Simulation summary

Task: estimate the DFT-HSE06 result for a Zn atom (bonded to 1 H at 1.79 Å and 3 O at 1.90 to 2.04 Å; bonded to the added H; 1.7 Å into the amorphous InGaZnO4 from the interface) at an O vacancy with added 2 H (charge +2; 1.7 Å into the amorphous InGaZnO4 from the interface) in a stack of non-crystalline Al$_2$O$_3$ layer over a non-crystalline InGaZnO$_4$ underlayer (remark: one small model of the interface).
Answer: ground-state IAO charge of Zn 1.51 e